Simulation summary

rMS-RPBEl gives Ti3Fe2Ga (space group P4/mmm) (remark: doubtful: it includes the strain energy of another functional's geometry) a formation energy per atom of -0.40 eV atom⁻¹.

DFT (r2SCAN) predicts that HfRhSi (space group Pnma) has a compression modulus of 203 GPa.

PBEsol+DMFT gives VMo2NbS8 (space group Cm) a maximum dynamically screened moment of a d shell in the paramagnetic state of 0.328 Bohr magnetons and a largest instantaneous d-shell magnetic moment of 1.812 Bohr magnetons.

LC-ωPBE predicts that a neutral bismuth antisite on the selenium site (Bi(Se)) (site 2 of 2) in HBiSe2O6 (space group Cmc21) (60-site supercell) (remark: doubtful) has a theoretical largest Eg near the Fermi energy of 5.741 eV.

DFT (LDA) predicts that manganese on the nickel site (Mn(Ni)) (next to 12 Ni) in Pd3Ni5 (space group R-3m) (doped with 20% manganese) has an electronic density of states near the Fermi level (within about 0.4 eV) of 1.682 states/eV per atom, a spin polarization near the Fermi level of -22.84 %, a total magnetization of the cell of 3.979 Bohr magnetons and a highest spin magnetic moment among all atomic sites of 1.412 Bohr magnetons.

hybrid DFT (HSE06) predicts that the (11-20) surface of LaRh2CoGa4 (space group R-3m) (6.2 Å film) has a theoretical bandgap energy of 0.00 eV.

EV93 predicts that ZrNbRuC (space group P-6m2) has an electronic density of states near the Fermi level (within about 0.2 eV) of 0.625 states/eV per atom.

DFT (r2SCAN) gives Ti2V2CrC5 (space group R3m) an electronic density of states near the Fermi level (within about 0.4 eV) of 0.387 states/eV per atom, a spin polarization near the Fermi level of 14.90 % and a highest spin magnetic moment among all atomic sites of 1.977 Bohr magnetons.

DFT (PBEsol) gives the (11-20) surface of Mo2CSi (space group P-6m2) (7.4 Å film) a surface formation energy of 2.68 J m-2.

DFT (PBEsol) predicts that the (110) face of FeRhPd (space group P4/nmm) (t_film = 7.6 Å) has an electronic density of states near the Fermi level (within about 0.2 eV) of 1.260 states/eV per atom, a spin polarization near the Fermi level of -8.33 % and a highest spin magnetic moment among all atomic sites of 3.107 Bohr magnetons.

HISS predicts that Au6In3Sb2 (space group P21/c) has a theoretical bandgap energy of 0.00 eV.

DFT (r2SCAN) gives a neutral indium antisite on the zinc site (In(Zn)) (site 2 of 3) in La2Pt3Zn4In (space group P-4m2) (30-site supercell) an electronic density of states near the Fermi level (within about 0.4 eV) of 0.535 states/eV per atom.

SevenNet-l3i5 (machine-learned potential) predicts that Y8InGa3O2 (space group Pm) has an energy relative to the composition-weighted average of Y4In2O and Y4Ga2O in their P21/m forms of 14.82 meV per atom.

DFT (r2SCAN) gives ordered In0.2Ga0.8Sb (space group Imm2) (remark: doubtful: the gap is so narrow that the bands may be inverted) an electron effective mass m* of 0.02 mₑ.

DFT (PBEsol) gives the (110) face of CoFe (space group Pm-3m) (t_film = 5.9 Å) a surface formation energy of 2.64 J m-2.

hybrid DFT (HSE06) predicts that the (100) face of B11 TiAu (space group P4/nmm) (t_film = 6.6 Å) (remark: doubtful: it includes the strain energy of another functional's geometry) has a surface formation energy of 2.02 J m-2.